Crystal	Space group	System	Method	Remark	Result
CaP$_{2}$	P2$_{1}$/m	-	r2SCAN meta-GGA	-	unit-cell parameter a 4.299 Å; lattice constant b 3.489 Å; calculated density 2.768 g/cm^3; mean nearest-neighbor separation 2.495 Å; average distance from P to its 2 nearest neighbors 2.268 Å
CuGa2AsSe2	Cmc21	(010) surface, 10.3 Å film	r2SCAN meta-GGA	-	surface formation energy 0.34 J/m^2
C$_{5}$NbSi$_{4}$	P3m1	neutral interstitial lithium, 70 atoms per supercell	GGA-PBEsol	-	average DOS within approximately ±0.4 eV of the Fermi level 0.210 states/eV per atom
Au$_{12}$CrIn$_{3}$	P4/mmm	neutral indium vacancy (site 1 of 2), 32 atoms per supercell	HSE06 hybrid DFT	-	maximum site-projected spin moment 4.153 μB
Cu$_{3}$SiY$_{2}$	Fmmm	neutral copper vacancy (site 1 of 2), 36 atoms per supercell	r²SCAN+SOC	-	average DOS within approximately ±0.4 eV of the Fermi level 0.565 states/eV per atom
Al$_{3}$Cu$_{8}$Ni	C2	gold atom occupying a copper lattice site (site 5 of 5), substituted fraction x = 1/32	HSE06 hybrid DFT	doubtful: it includes the strain energy of another functional's geometry	substitutional energy -0.16 eV
In2AlN2As	Imm2	neutral F interstitial, 30-atom cell	DFT-LDA	-	average DOS within approximately ±0.4 eV of the Fermi level 0.088 states/eV per atom
Br$_{4}$Cl$_{2}$MnTl$_{2}$	I4/mmm	-	GGA-PBEsol	-	average volume per atom 26.9 Å^3/atom
Zr2PdAu	P4/mmm	Cu substituting for Au, 1 in 8	r2SCAN meta-GGA	-	unit-cell parameter a 4.345 Å; c-axis lattice parameter 3.967 Å; mean dopant-site bond length (CN = 12) 2.949 Å; relative variation of the volume per atom -0.709 %
Ni$_{2}$SbSc	Fm$\bar{3}$m	-	GGA-PBEsol	-	formation energy from the elements -0.59 eV per atom
BaZnAl3	I-4m2	(100) surface, 8.9 Å film	HSE06 hybrid DFT	-	average DOS within approximately ±0.2 eV of the Fermi level 0.432 states/eV per atom
dinickel boride	Pnma	-	MS1	-	average DOS within approximately ±0.4 eV of the Fermi level 0.598 states/eV per atom